Calculated properties

Compound	Space group	System	Method	Remark	Calculated band-gap energy [eV]
TiVAl2	I4/mmm	(100) surface, 5.8 Å film	r2SCAN	doubtful	0.00
Cd2V2O7	C2/m	-	LDA	-	2.31